Computed values

An O atom (bonded to 1 In, 1 Ga and 1 Zn; 2.95 Å from the defect) at an O vacancy holding two H (charge 0; as two H on metals; the missing O was bonded to 2 Ga and 2 Zn; nearest metals Ga at 1.8 Å, Zn at 2.1 Å, Ga at 2.7 Å, Zn at 2.7 Å and Zn at 3.6 Å) in amorphous InGaZnO4 of low density (5.24 g/cm³) was studied in r2SCAN meta-GGA (remark: such values missed their lab check; a learned potential made the glass; includes a lasting rearrangement of the glass), where its ¹⁷O QCC (C_Q) equals 4.71 MHz and its electric field gradient asymmetry parameter equals 0.21.